Simulation summary

DFT (r2SCAN) predicts that an O dangling bond (backed by one Si) with Cl in place of the O near the interface of SiO2 on the polar faces of 4H-SiC (3.3 Å deep in amorphous SiO2 measured from interface 1, SiO2 on the (0001) Si face of 4H-SiC) (remark: one site in one model; shallow levels aren't counted) has a most stable charge state from the VBM to the CBM of 4H-SiC of 0.00 e.